Calculated properties

Q: What does HISS give for NbW3 [Immm] (P = 6 GPa)?
A: The computed VBM–CBM gap is 0.00 eV.

Task: estimate the r2SCAN result for AuLiO4Sr2 [P4/mmm].
Answer: heat of formation -2.08 eV per atom